{"formula": "LiZrRuP", "sg": "F-43m, cubic", "xc": "SCAN+rVV10", "mean electron effective mass [m_e]": 0.70}
{"formula": "ZnTlAlSe3Te", "sg": "P1, triclinic", "xc": "DFT (r2SCAN)", "remark": "doubtful", "mean electron effective mass [m_e]": 0.16}
{"formula": "RbCsMgBr2Cl2", "sg": "I4mm, tetragonal", "xc": "DFT (PBEsol)", "mean electron effective mass [m_e]": 0.37}
{"formula": "MgZn4S4Te", "sg": "R3m, rhombohedral", "xc": "DFT (r2SCAN)", "mean electron effective mass [m_e]": 0.20}